Simulation summary

| compound | symmetry | method | result |
|---|---|---|---|
| La2RhPdAu | #11 | r²SCAN | electrons per atom (filled shells, Pd 4d) 9.3; band centre from the Fermi level (filled shells, Pd 4d) -2.89 eV; electrons per atom (filled shells, Au 5d) 9.6; band centre from the Fermi level (filled shells, Au 5d) -4.93 eV |
| Y3IrCu2Al3 | P-62m | r²SCAN | electrons per atom (filled shells, Al 3p) 2.4; band centre from the Fermi level (filled shells, Al 3p) -2.72 eV |
| BaAg5In | #119 | r²SCAN | electrons per atom (filled shells, Ba 5p) 6.0; band centre from the Fermi level (filled shells, Ba 5p) -13.77 eV; electrons per atom (filled shells, Ag 4d) 9.9; band centre from the Fermi level (filled shells, Ag 4d) -4.91 eV; electrons per atom (filled shells, In 5s) 1.5; band centre from the Fermi level (filled shells, In 5s) -5.80 eV |
| LaIr2GeP | P4/nmm | r²SCAN | electrons per atom (filled shells, Ge 4s) 1.3; band centre from the Fermi level (filled shells, Ge 4s) -9.35 eV; electrons per atom (filled shells, Ge 4p) 2.7; band centre from the Fermi level (filled shells, Ge 4p) -4.00 eV; electrons per atom (filled shells, P 3p) 3.4; band centre from the Fermi level (filled shells, P 3p) -5.45 eV |
| PtRhTe6 | #148 | r2SCAN+rVV10 | electrons per atom (filled shells, Pt 5d) 8.8; band centre from the Fermi level (filled shells, Pt 5d) -4.35 eV; electrons per atom (filled shells, Rh 4d) 8.3; band centre from the Fermi level (filled shells, Rh 4d) -3.19 eV; electrons per atom (filled shells, Te 5s) 1.9; band centre from the Fermi level (filled shells, Te 5s) -11.71 eV |
| La6Zn5In | #65 | r²SCAN | electrons per atom (filled shells, In 5s) 1.2; band centre from the Fermi level (filled shells, In 5s) -5.38 eV; electrons per atom (filled shells, In 5p) 2.2; band centre from the Fermi level (filled shells, In 5p) -1.42 eV |
| LiRh3Cd4 | I4/mmm | r²SCAN | electrons per atom (filled shells, Rh 4d) 8.8; band centre from the Fermi level (filled shells, Rh 4d) -1.70 eV; electrons per atom (filled shells, Cd 4d) 10; band centre from the Fermi level (filled shells, Cd 4d) -8.73 eV |
| Ca4Al6CrO16 | #82 | r²SCAN | electrons per atom (filled shells, Al 3p) 0.7; band centre from the valence band top (filled shells, Al 3p) -2.61 eV; electrons per atom (filled shells, Cr 3d) 3.9; band centre from the valence band top (filled shells, Cr 3d) -3.71 eV; electrons per atom (filled shells, O 2p) 5.2; band centre from the valence band top (filled shells, O 2p) -1.76 eV |
| PaOBr2 | #160 | r2SCAN+rVV10 | electrons per atom (filled shells, Br 4p) 5.2; band centre from the Fermi level (filled shells, Br 4p) -4.08 eV |
| Ca2IrSi2 | #127 | r²SCAN | electrons per atom (filled shells, Ir 5d) 8.3; band centre from the Fermi level (filled shells, Ir 5d) -2.41 eV; electrons per atom (filled shells, Si 3p) 3.4; band centre from the Fermi level (filled shells, Si 3p) -2.59 eV |
| CsLiMoO4 | P63 | r²SCAN | electrons per atom (filled shells, Cs 5p) 5.9; band centre from the valence band top (filled shells, Cs 5p) -5.70 eV; electrons per atom (filled shells, Mo 4d) 3.5; band centre from the valence band top (filled shells, Mo 4d) -3.04 eV; electrons per atom (filled shells, O 2p) 4.9; band centre from the valence band top (filled shells, O 2p) -1.36 eV |
| Ir4PtGa5 | #123 | r²SCAN | electrons per atom (filled shells, Ga 4p) 2.1; band centre from the Fermi level (filled shells, Ga 4p) -5.33 eV |